{"compound": "trigonal Au₂CdGeO₄", "space_group": "P-3m1", "system": "lattice parameters set to Ag₂CdGeO₄ values", "method": "PBE+D3(BJ)", "remark": "doubtful", "average nearest-neighbor distance at the 3-coordinate Au site [Å]": 2.420}